trigonal SnNa₂F₆ [#162]; RPA@r2SCAN; energy of formation: -2.9 eV/atom
cubic PdFe₄Zr [#216]; MACE-MPA-0 (machine-learned potential); energy of formation: -0.2 eV/atom
tetragonal SnSrK₂S₄ [#121]; r2SCAN+D3(BJ); energy of formation: -1.5 eV/atom
hexagonal Pd₃Pt [#187]; RPA@r2SCAN; energy of formation: 0.0 eV/atom
triclinic LiNa₃H₄Te₄ [#1]; GGA-PBEsol; energy of formation: -0.4 eV/atom
Hg2Zn3S5 [R3m]; r²SCAN; energy of formation: -0.7 eV/atom
Au2Tl2I3Br5 [P1]; r2SCAN+rVV10; energy of formation: -0.6 eV/atom
orthorhombic TaNa₃Se₂Po₂ [#42]; GGA-PBEsol; energy of formation: -0.6 eV/atom
CdInAsS [R3m]; LDA (remark: doubtful: it includes the strain energy of another functional's geometry); energy of formation: -0.4 eV/atom
tetragonal ZnRu₃ [#139]; r2SCAN+SOC; energy of formation: 0.2 eV/atom
triclinic SnSi₃S₄Te₄ [#1]; LDA; energy of formation: -0.3 eV/atom
tetragonal NbAg₂LiS₄ [#111]; PET-OMat-S (machine-learned potential); energy of formation: -0.7 eV/atom